Simulation summary

Task: estimate the HSE06 ΔSCF on r2SCAN+rVV10 geometries result for a surface Si atom (bonded to 4 Si, and to Al of the adsorbate; 1.7 Å below the adsorbate-free surface's top heavy atom) beside intact adsorbed AlHMe2 on clean Si(100)-p(2×2) with buckled dimers (at a coverage of 0.85/nm²) (remark: its lab check passed, but had no case like this; at best metastable, as a reacted form is lower).
Answer: Si 2p3/2 core-electron binding energy (CEBE) from the adsorbate-free substrate's vacuum level on a scale anchored to one measured line 104.70 eV and Si 2p3/2 core-level shift with respect to the substrate line 0.40 eV

Q: What does r2SCAN-D4//ωB97X-D3(BJ) give for the gas-phase dissociative electron attachment e⁻ + SH(NEt2) → SH⁻ + NEt2 (remark: not checked against measurements)?
A: The thermochemical threshold at 0 K is 0.03 eV.

Q: What does HSE06 ΔSCF on r2SCAN+rVV10 geometries give for a surface O atom (bonded to Zn and Ga, and to Si of the adsorbate; 0.5 Å below the adsorbate-free surface's top heavy atom) beside reacted trisilylamine (split into H8NSi3 (on O) and H (on Ga)) on amorphous InGaZnO4 with 6.9 OH groups/nm² (at a coverage of 0.86/nm²) (remark: its lab check passed, but had no case like this; one small patch, and a learned potential made the glass; the surface is metastable, as it has a lower form; other products may be lower)?
A: The O 1s core-electron binding energy (CEBE) from the adsorbate-free substrate's vacuum level on a scale anchored to one measured line is 536.05 eV and the O 1s core-level shift with respect to the substrate line is 1.51 eV.

Q: What does optB88-vdW//rev-vdW-DF2 give for the reaction CH2CHCHCHCHCHCC* → CHCHCHCC* + CH2CHCH* on Cu(111) (remark: the same calculation in rev-vdW-DF2 missed its lab check)?
A: The activation energy from the adsorbed reactant is 1.80 eV.

Q: What does r²SCAN give for interstitial O in amorphous In-Ga-Zn oxide (In:Ga:Zn = 4:1:1) (at a site where it rests at charge 0 as a peroxide ion, with O bonded to Ga at 1.94 Å, Zn at 2.11 Å, In at 2.47 Å, and O bonded to In at 2.25 Å, In at 2.29 Å) (remark: a learned potential made the glass; not checked against measurements, and a related check on crystals missed; the RPA puts such levels lower in energy; one site in one model)?
A: The charge-state transition level (2-/0) under the CBM is 0.54 eV.

Task: estimate the r2SCAN on r2SCAN+rVV10 geometries result for a Hf atom (bonded to 4 I, and to O and 2 Ru of the surface) of intact adsorbed HfI4 on Ru(0001) with a quarter monolayer of atomic oxygen adsorbed at hcp hollows in a (2×2) arrangement (at a coverage of 0.99/nm²) (remark: partly dissociated, with a bond stretched by over 18%; a bond of the surface opens).
Answer: ground-state Bader charge of Hf 1.99 e, Bader atomic charge q(Hf) in the core-hole final state, hole charge counted 1.67 e and increase in the adsorbate's Bader electron population with the core hole (an overestimate of the charge transfer) 1.10

Task: estimate the B2GP-PLYP-D3(BJ)//ωB97X-D3(BJ) result for the dissociation of gaseous Sb(CF3)3 into Sb(CF3)2 and CF3 (remark: not checked against measurements).
Answer: dissociation energy at 0 K 2.24 eV

Task: estimate the ωB97M-V/C-PCM//B3LYP-D4 result for Ge-H bond breaking in GeH3-H (etch species: OH⁻, solvent: water) (with 3 extra explicit water molecules and 1 M etchant, via a direct route with no adduct, other than the lowest route identified) (remark: this method missed its lab check; ωB97M-V's barriers for Ge and SiGe are far above those from measured etch rates).
Answer: overall free-energy barrier ΔG‡ (25 °C, largest climb from the reactants or any earlier minimum) 131.0 kJ mol⁻¹

Q: What does rev-vdW-DF2 give for F substituting for one Mo atom 2.3 Å beneath the stepped Mo(321) surface (optimized geometry has F off its nominal site) (remark: this method missed its lab check on pure metals)?
A: The formation energy of substitutional F on the Mo site relative to HF(g) − 1/2 H2(g) and Mo(s) is 3.40 eV and the energy change on moving the impurity to this site from an equivalent site 4.0 Å below the surface is -0.27 eV.

Q: What does ωB97M-V//ωB97X-D3(BJ) give for the gas-phase reaction HfF4 + HI → HfF3I + HF (remark: this method missed its lab check on transition metals' reaction enthalpies)?
A: The enthalpy of reaction at 298 K is 41.4 kJ mol⁻¹, the ΔrG(100 °C, 1 bar) is 38.8 kJ mol⁻¹, the ΔrG(200 °C, 1 bar) is 38.4 kJ mol⁻¹, the ΔrG(300 °C, 1 bar) is 38.0 kJ mol⁻¹ and the ΔrG(400 °C, 1 bar) is 37.6 kJ mol⁻¹.

Q: What does rev-vdW-DF2//r2SCAN+rVV10 give for the reaction HF(g) → HF(surface, split or whole) on initially bare Si0.5Ge0.5(100), with buckled dimers (p(2×2)), after adsorbing 0.8 HF per nm² (1.23 nm² cell) (remark: r2SCAN+rVV10 missed its lab check on metals; one random arrangement of the alloy)?
A: The mean reaction energy between zero coverage and this coverage is -2.23 eV.

Q: What does rev-vdW-DF2 give for AlBr2I adsorbed on Al/Sc-terminated Al3Sc(111) (remark: some starts fell apart, so it may be short-lived)?
A: The ΔE_ZPE,ads is 0 eV, the net charge of the adsorbed species by Bader analysis is -0.98 e, the work function change upon adsorption at one adsorbate per 1.16 nm² is 0.50 eV and the highest adsorbate normal-mode frequency (harmonic approximation) is 385 cm-1.

Q: What does HSE06 on r2SCAN geometries give for β-Ga2O3:Ti (C2/m) with [Ti] = 3.2×10²¹ cm⁻³ (8.33% of the Ga sites) (periodic supercell, dopant charge state q = 0, site next to 6 O, undoped r2SCAN cell parameters, SOC not included) (remark: not checked against measurements)?
A: The mean energy of the second-lowest minority-spin Ti d level in the conduction band (above the valence band edge) is 7.54 eV, the bottom of the second-lowest minority-spin Ti d level in the conduction band (above the valence band edge) is 7.41 eV, the top of the second-lowest minority-spin Ti d level in the conduction band (above the valence band edge) is 7.81 eV, the filling of the second-lowest minority-spin Ti d level in the conduction band is 0.0 % and the share on Ti of the second-lowest minority-spin Ti d level in the conduction band is 62 %.

Q: What does HSE06 on r2SCAN+rVV10 geometries give for Al,F-codoped polar orthorhombic ZrO2 (Pca2₁) with Al on 6.25% of cation sites and F on 3.12% of anion sites (stress-free, one Zr30Al2O62F2 SQS, homogeneous ferroelectric reversal, oxygen shifting across the cation planes via the Pbcm phase) (remark: not checked against measurements)?
A: The ferroelectric switching barrier is 155.1 meV per formula unit.

Task: estimate the ωB97M-V//ωB97X-D3(BJ) result for gaseous Pd(PF3)2 (name: bis(trifluorophosphine)palladium).
Answer: weight of P-centered 3p orbitals in the relaxed anion's excess-electron orbital 48 %, weight of Pd-centered 5s orbitals in the relaxed anion's excess-electron orbital 10 %, weight of F-centered 2p orbitals in the relaxed anion's excess-electron orbital 8 %, excess-electron orbital weight outside the occupied free-atom shells (relaxed anion) 30 % and root-mean-square radius of the excess electron's orbital at the optimized anion geometry 2.5 Å

Task: estimate the r²SCAN result for the B_{i} defect in monoclinic hafnia (space group P21/c) (in the q = +1 charge state) (remark: such values missed their lab check).
Answer: O 1s core-electron binding energy shift ΔCEBE referenced to defect-free bulk (initial-state model, mean of 2 atoms at a distance of 1.4 Å from the defect centre) 1.70 eV, O 1s initial-state CLS (binding-energy scale, perfect-crystal reference) of one atom at a distance of 2.5 Å from the defect centre 0.05 eV, initial-state O 1s core-level binding-energy shift relative to the perfect crystal (single atom 2.6 Å from the defect center, lower value of the 2 inequivalent sites at that distance) 0.10 eV, O 1s BE shift vs. defect-free bulk in the initial-state approximation (single atom 2.6 Å from the defect centre, higher-valued of 2 environments at this distance) 0.35 eV, O 1s initial-state CLS (binding-energy scale, perfect-crystal reference) of one atom at a distance of 2.7 Å from the defect centre 0.19 eV and O 1s initial-state CLS (binding-energy scale, perfect-crystal reference) of one atom at a distance of 2.9 Å from the defect centre 0.05 eV

Task: estimate the HSE06 ΔSCF on r2SCAN geometries result for an O atom (neighbours Zn at 1.92 Å (which has 4 O), In at 2.07 Å (6 O), In at 2.11 Å (6 O)) in a-In–Ga–Zn–O with cation ratio In:Ga:Zn = 10:1:1 (pristine structure from quench run 3) (remark: not checked against measurements; a learned potential made the glass).
Answer: O 1s core-level binding energy shift relative to the O average in the defect-free film -0.57 eV

Task: estimate the r2SCAN ΔSCF result for the Ni_{i} defect in alpha-aluminum oxide (space group R-3c) (charge 0, atom: O with 1 Ni at 1.84 Å and 3 Al at 1.84 to 1.91 Å, 1.8 Å from the defect) (remark: such values missed their lab check).
Answer: ΔEB(O 1s) relative to the perfect crystal -0.38 eV, initial-state O 1s binding-energy shift with respect to the pristine crystal 0.00 eV and ΔEB(O 1s) due to final-state effects (vs. the pristine host) -0.38 eV

Task: estimate the ωB97M-V//ωB97X-D3(BJ) result for the gas-phase dissociation Mo(CO)2(NO)⁺ → Mo(CO)2⁺ + NO (remark: not checked against measurements; unsure, as CCSD(T) disagrees).
Answer: fragmentation energy at 0 K 2.52 eV

Q: What does PBEsol ΔSCF on r2SCAN geometries give for the O_{N} defect in wurtzite aluminum nitride (space group P63mc) (charge +1, atom: Al with 3 N at 1.86 to 1.87 Å and 1 O at 1.95 Å, 2.0 Å from the defect) (remark: such values missed their lab check, which had only other elements)?
A: The ΔEB(Al 2p) relative to the perfect crystal is 1.14 eV.

Q: What does r2SCAN+rVV10 give for the reaction O-[C3H9Si]* + RuCpEt(CO)2 → O-Ru(C5H5)(CO)2* + [C3H9Si]Et (RuCpEt(CO)2 = dicarbonyl(cyclopentadienyl)(ethyl)ruthenium) at a full inhibitor layer of (dimethylamino)trimethylsilane (bound by SiMe3(NMe2) + H* → SiC3H9* + C2H7N; 2.8 per nm²) on amorphous SiO2 with 4.1 OH/nm² (1.45 nm² supercell) (remark: not checked against measurements; from a constrained structure, not a true saddle; one patch of a glass that a learned potential made; the slab has a lower form)?
A: The TS energy relative to separated reactants is 3.30 eV and the activation energy Ea referenced to the adsorbed state is 3.90 eV.

Q: What does optB88-vdW//r2SCAN+rVV10 give for the reaction Ru(EtCp)2 → Ru(EtCp)* + EtCp* (Ru(EtCp)2 = bis(ethylcyclopentadienyl)ruthenium) on amorphous Ta2O5 with 4.7 OH/nm² (1.27 nm² supercell) (remark: r2SCAN+rVV10 missed its lab check on barriers; a lower path may exist; one patch of a glass that a learned potential made; the slab has a lower form)?
A: The activation energy Ea referenced to the adsorbed state is 2.84 eV and the TS energy relative to separated reactants is 1.29 eV.

Q: What does r2SCAN+rVV10 give for NaCl-type AlN with 12.5% B and 12.5% Y substitution on the cation sublattice (stress-free, Al36B6Y6N48 SQS supercell, one configuration)?
A: The mean Bader charge on Al atoms is 2.52 e, the mean Bader charge on Y atoms is 2.01 e, the mean Bader charge on B atoms is 2.25 e and the mean Bader charge on N atoms is -2.42 e.

Q: What does HSE06 (relaxed in HSE06) give for O_i in a-In-Ga-Zn-O (In:Ga:Zn = 2:1:3) (at a site where it rests at charge 0 as a peroxide ion, with O bonded to In at 2.15 Å, In at 2.27 Å, and O bonded to Zn at 1.93 Å, Zn at 2.07 Å) (remark: a learned potential made the glass; not checked against measurements, and a related check on crystals missed; one site in one model)?
A: The effective U of the defect is -0.76 eV.

Task: estimate the r2SCAN + T-matrix and Boltzmann transport result for the Sn_{Zn} defect in wurtzite zinc(II) oxide (space group P63mc) (+2 charge state, 1 × 10²⁰ defects per cm³, excluding phonon scattering by free carriers) (remark: this method missed its lab check on dopants that give free carriers; the defect's scattering is probably a little low; the change in the bonds probably reaches beyond the atoms calculated).
Answer: average rate of phonon scattering by defects at 1.5 THz 5.4 ns⁻¹, average rate of phonon scattering by defects at 2 THz 35 ns⁻¹, average rate of phonon scattering by defects at 3 THz 51 ns⁻¹ and average rate of phonon scattering by defects at 4 THz 41 ns⁻¹

Q: What does r2SCAN+rVV10 give for Ce-doped polar orthorhombic ZrO2 (Pca2₁) with Ce on 6.25% of cation sites (one Zr30Ce2O64 quasi-random supercell as a single-domain (001) film, equibiaxial strain of -1%, Voigt axes set with 1 on the long axis and 3 on the polarization vector counted from the fluorite structure) (remark: not checked against measurements)?
A: The piezoelectric constant e33 is -1.45 C/m², the piezoelectric constant e31 is -1.18 C/m², the piezoelectric constant e32 is -1.91 C/m², the piezoelectric constant e15 is -0.11 C/m² and the piezoelectric constant e24 is 0.79 C/m².

Task: estimate the HSE06 on r2SCAN geometries result for InP (F-43m) with Te on 3.7% of the P sites (7.3×10²⁰ cm⁻³) (periodic array of neutral dopants, at the undoped r2SCAN+rVV10 lattice, no spin-orbit coupling) (remark: this method missed its lab check).
Answer: band-filling shift of the absorption edge for as many electrons in the rigid bands of the dopant-free host 1.114 eV, m*_opt (undoped host, rigid bands, same electron concentration) 0.273 m_0 and bare plasma energy for the same number of electrons in the rigid bands of the undoped host 1.92 eV

Task: estimate the r2SCAN+rVV10 result for iridium (111) surface, bare before adsorption, with 11.8 × 10¹⁴ Cl atoms/cm² adsorbed (0.76 nm² surface cell) (remark: a rebuilt layer, which a real surface needn't reach).
Answer: mean Bader charge of added Cl bonded to 1 Ir -0.36 e and ⟨d(Cl–Ir)⟩ for added Cl bonded to 1 Ir 2.287 Å

Task: estimate the LAK result for LiIr3 (space group Imm2) (r2SCAN structure, axes a < c < b).
Answer: ballistic conductance per unit area across the (001) plane 0.819 ×10¹⁵ S/m², ballistic conductance per unit area across the (100) plane 1.15 ×10¹⁵ S/m², ballistic conductance per unit area across the (010) plane 0.696 ×10¹⁵ S/m², ballistic conductance per unit area across the (110) plane 1.14 ×10¹⁵ S/m², ballistic conductance per unit area across the (101) plane 1.08 ×10¹⁵ S/m² and ballistic conductance per unit area across the (011) plane 0.825 ×10¹⁵ S/m²

Task: estimate the ωB97M-V/SMD//B3LYP-D4 result for F⁻-mediated Si–N bond scission in aqueous solution at a Si(OH)-NH vertex of the Si4(NH)6 cage (silicon nitride cluster model, H on the other vertices) (3 added explicit waters, c(etchant) = 1 mol/L, along the associative path) (remark: this method missed its lab check).
Answer: electronic energy of the reactant complex relative to the isolated reactants -62.0 kJ mol⁻¹, relative electronic energy of TS1 (Si–F bond forming, separated reactants = 0) -34.9 kJ mol⁻¹, electronic energy of INT1 (adduct) relative to the isolated reactants -50.2 kJ mol⁻¹, electronic energy ΔE of the second TS (transfer of H) measured from the separated reactants -21.9 kJ mol⁻¹, ΔE_elec of INT2 (adduct) vs. separated reactants -34.0 kJ mol⁻¹ and electronic energy of the silicon–nitrogen bond cleavage transition state (TS3) referenced to the infinitely separated reactants -27.7 kJ mol⁻¹

Q: What does r²SCAN give for an isolated [110] nanowire with a diameter of 0.95 nm, made of copper dialuminide (space group I4/mcm) (42 atoms/cell, cell formula Al28Cu14, 300 K, I ∥ wire axis) (remark: not checked against measurements)?
A: The ballistic conductance at -0.2 eV relative to the Fermi level is 3.72 G₀, the ballistic conductance at -0.1 eV relative to the Fermi level is 4.37 G₀, the ballistic conductance at +0.1 eV relative to the Fermi level is 4.03 G₀ and the ballistic conductance at +0.2 eV relative to the Fermi level is 3.37 G₀.

Task: estimate the r2SCAN+rVV10 result for a freestanding (010)-oriented monoclinic Hf0.5Zr0.5O2 (P21/c) thin film with a thickness of 6 cation layers (alternating Hf/Zr layers, coverage of 2 HF per 27 Å² surface cell on each side) (remark: not checked against measurements).
Answer: mean Bader charge of the cations in cation layer 1, counted inward from the surface and averaged over the two faces 2.72 e, mean Bader charge of the cations in cation layer 2, counted inward from the surface and averaged over the two faces 2.66 e and mean Bader charge of the cations in cation layer 3, counted inward from the surface and averaged over the two faces 2.66 e